Calculated properties

Crystal	Symmetry	Method	Result
Ag$_{2}$Al$_{5}$Ca	Immm	r²SCAN	EFG V$_{zz}$ (Ca) 2.12 ×10²¹ V/m²; electric field gradient asymmetry η at the calcium nucleus 0.17; magnitude of e²qQ/h at the Ca site 2.09 MHz; position of the highest-frequency peak in the calcium NQR spectrum 0.447 MHz; EFG V$_{zz}$ (Ag) 1.96 ×10²¹ V/m²; electric field gradient asymmetry η at the silver nucleus 0.76
Ag$_{2}$In$_{2}$LaSc$_{2}$	R$\bar{3}$m	r²SCAN	EFG V$_{zz}$ (La) 1.65 ×10²¹ V/m²; electric field gradient asymmetry η at the lanthanum nucleus 0.00; magnitude of e²qQ/h at the La site 8.21 MHz; position of the highest-frequency peak in the lanthanum NQR spectrum 1.76 MHz; EFG V$_{zz}$ (Sc) 1.80 ×10²¹ V/m²; electric field gradient asymmetry η at the scandium nucleus 0.00